{"compound": "short-circuited Ru(0001)/Pca2_1-Hf₀.₅Zr₀.₅O₂(111)/Ru(0001) heterostructure", "system": "6 cation planes thick, ordered alloy, hcp Ru strained to fit the film, abrupt single-domain model, polarization counted from cubic fluorite, with Pt in place of the metal of the electrode's first plane at its top interface, polarized away from the top interface, at the interface that the polarization points away from", "method": "r2SCAN+rVV10", "remark": "not checked against measurements", "areal density of O(film)–Pt(electrode) contacts [per nm²]": 6.6, "shortest contact distance between film O and electrode Pt atoms [Å]": 2.04, "mean contact distance d(O_film–Pt_electrode) [Å]": 2.20, "areal density of Hf(film)–Pt(electrode) contacts [per nm²]": 13.3, "shortest contact distance between film Hf and electrode Pt atoms [Å]": 3.11, "mean contact distance d(Hf_film–Pt_electrode) [Å]": 3.50}